First-principles data

Formula	Symmetry	Case	Functional	Remark	(0/+) thermodynamic transition level above the valence band edge [eV]	(0/+) thermodynamic transition level below the conduction band edge [eV]
monoclinic Li5ReO6	C2/m, no. 12	interstitial H	r2SCAN with HSE06 band edges	further charges may be stable	2.58	1.02